With AM05, we obtain for Mn2InC2 (Cmmm) (remark: not the ground state) a mean density of states in a window of roughly ±0.2 eV centred on E<sub>F</sub> of 0.561 states/eV per atom, a spin polarisation near the Fermi level of -35.32 % and a highest spin magnetic moment among all atomic sites of 2.858 Bohr magnetons. Calculations on trigonal AsP (P-3m1) (at 6 GPa) with LDA (VWN) yield a mean density of states in a window of roughly ±0.2 eV centred on E<sub>F</sub> of 0.182 states/eV per atom and a mean carrier speed at the Fermi energy of 8.566 10⁵ m/s. With HSE06, we obtain for tetragonal TaAu<sub>4</sub> (I4/m) a mean density of states in a window of roughly ±0.2 eV centred on E<sub>F</sub> of 0.509 states/eV per atom. Calculations on tetragonal HfAlC<sub>2</sub> (P4/mmm) (-1.2% uniaxial strain along [001]) with MS0 yield a mean density of states in a window of roughly ±0.2 eV centred on E<sub>F</sub> of 0.565 states/eV per atom, a mean carrier speed at the Fermi energy of 4.686 10⁵ m/s, a strain energy of 1.395 meV atom⁻¹ and an axial stress under uniaxial loading (tensile positive) of -3.372 GPa.